Simulation summary

amorphous InGaZnO4 with a low mass density of 5.53 g cm⁻³, 10 non-hydroxyl O atoms (those within 4 Å of the defect) at interstitial H (charge -1; as a hydroxyl; nearest metals Zn at 2.4 Å, Ga at 2.4 Å, Ga at 2.5 Å, Ga at 2.6 Å and In at 2.7 Å); r2SCAN meta-GGA (remark: not checked against measurements; a learned potential made the glass; metals trap two of the electrons, and in HSE06 such forms are almost never as stable as charge +1; includes a lasting rearrangement of the glass; without the cell's charged background, about 0.2 eV higher per unit of positive charge); mean initial-state chemical shift in O 1s binding energy with respect to the same sites in the defect-free host: -0.13 eV